{"formula": "B–Mn pair (neutral atoms, isolated)", "case": "lowest electronic state found, relative to the separated-atom limit", "xc": "scalar-relativistic MP2", "remark": "not checked against measurements; less sure, as one determinant describes the pair poorly", "pair potential V(r) at r = 0.9 Å [eV]": 29.15}
{"formula": "H–Zr pair (neutral atoms, isolated)", "case": "lowest electronic state found, relative to the separated-atom limit", "xc": "scalar-relativistic MP2", "remark": "not checked against measurements", "pair potential V(r) at r = 0.05 Å [eV]": 7663.7, "pair potential V(r) at r = 0.07 Å [eV]": 4800.5, "pair potential V(r) at r = 0.1 Å [eV]": 2816.0, "pair potential V(r) at r = 0.125 Å [eV]": 1958.7, "pair potential V(r) at r = 0.15 Å [eV]": 1423.0, "pair potential V(r) at r = 0.2 Å [eV]": 825.0}
{"formula": "Cs–Au pair (neutral atoms, isolated)", "case": "lowest electronic state found, relative to the separated-atom limit", "xc": "scalar-relativistic PBE0", "remark": "not checked against measurements", "pair potential V(r) at r = 0.9 Å [eV]": 566.8, "pair potential V(r) at r = 1 Å [eV]": 356.8, "pair potential V(r) at r = 1.1 Å [eV]": 226.2, "pair potential V(r) at r = 1.2 Å [eV]": 144.9, "pair potential V(r) at r = 1.3 Å [eV]": 93.80, "pair potential V(r) at r = 1.4 Å [eV]": 61.12}
{"formula": "an isolated pair of neutral Se and La atoms", "case": "lowest electronic state found, relative to the separate atoms", "xc": "scalar-relativistic ωB97M-V", "remark": "not checked against measurements", "pair potential V(r) at r = 1.3 Å [eV]": 70.28, "pair potential V(r) at r = 1.4 Å [eV]": 47.16, "pair potential V(r) at r = 1.5 Å [eV]": 30.68, "pair potential V(r) at r = 1.6 Å [eV]": 19.07, "pair potential V(r) at r = 1.8 Å [eV]": 5.378, "pair potential V(r) at r = 2 Å [eV]": -1.157}